First-principles data

Experiment gives FeF2 (amorphous) a saturation moment per atom of 1.3 μB (film, approximate; saturated at high field, below 21 K, magnetization). r2SCAN+U+rVV10 gives rutile FeF2 in P42/mnm a total magnetic moment per atom of 0.0 μB per atom.
r²SCAN gives BaPrNiO4 in Amm2 (remark: 4f moments left out) a total magnetic moment per atom of 0.0 μB per atom.
optB86b-vdW gives LiReO4 in I-4 a total magnetic moment per atom of 0.0 μB per atom.
GGA-PBE predicts that YAg2In in Fm-3m has a total magnetic moment per atom of 0.0 μB per atom.
r²SCAN gives Be2MnPt in Fm-3m, #225 a total magnetic moment per atom of 0.9 μB per atom.
GGA-PBE gives Br3IrTe6 in R-3c, #167 a total magnetic moment per atom of 0.0 μB per atom.
r2SCAN+rVV10 gives HgLuTe3Tl in Cmcm, #63 a total magnetic moment per atom of 0.0 μB per atom.
r2SCAN+rVV10 gives Ga2MgTe4 in R-3m, #166 a total magnetic moment per atom of 0.0 μB per atom.
GGA-PBEsol predicts that As2GePa2 in P4/nmm, #129 has a total magnetic moment per atom of 0.0 μB per atom.
r2SCAN+D4 predicts that H4OSi in Cc, #9 has a total magnetic moment per atom of 0.0 μB per atom.
r2SCAN+rVV10 predicts that Ba2CaI6 in Fm-3m, #225 has a total magnetic moment per atom of 0.0 μB per atom.
r²SCAN gives CrN2V in P4/mmm, #123 a total magnetic moment per atom of 0.3 μB per atom.
r²SCAN gives BiInK2 in P41, #76 a total magnetic moment per atom of 0.0 μB per atom.
r²SCAN predicts that GaLaPd2 in Cmcm, #63 has a total magnetic moment per atom of 0.0 μB per atom.
r2SCAN+U predicts that Mn7O6Cl2 in P2 has a total magnetic moment per atom of 0.3 μB per atom.
rev-vdW-DF2 gives BClS in Amm2, #38 a total magnetic moment per atom of 0.0 μB per atom.
r2SCAN+U gives FeO6OsSr2 in Fm-3m, #225 a total magnetic moment per atom of 0.0 μB per atom.
r²SCAN predicts that EuIn4 in C2/m, #12 has a total magnetic moment per atom of 0.0 μB per atom.
r²SCAN gives B4IrW in P-6m2, #187 a total magnetic moment per atom of 0.0 μB per atom.
r2SCANh predicts that Y2HfWO8 in C2 has a total magnetic moment per atom of 0.0 μB per atom.
PBE+U predicts that MnHPO3 in R-3 has a total magnetic moment per atom of 0.0 μB per atom.
r²SCAN predicts that B5Re4 in P63/mmc, #194 has a total magnetic moment per atom of 0.0 μB per atom.
r2SCAN+U+rVV10 gives Cl8FeOs in P2, #3 a total magnetic moment per atom of 0.0 μB per atom.
r2SCAN+U gives Cl10Mn7S2 in C2/m, #12 a total magnetic moment per atom of 0.0 μB per atom.